First-principles data

RPBE ΔSCF on r²SCAN+rVV10 geometries predicts that a Si atom (bonded to F and 3 C) of intact adsorbed SiMe3F on Ru(0001), with a quarter layer of O in hcp hollows (2×2) (coverage 0.99 per nm²) (remark: not checked against measurements; the hole is probably overscreened in this small cell) has a core-level Si 2p3/2 binding-energy shift (relative to Si bonded to F and 3 C in gaseous SiMe3F, after adding the adsorbate-free surface's work function) of -0.32 eV.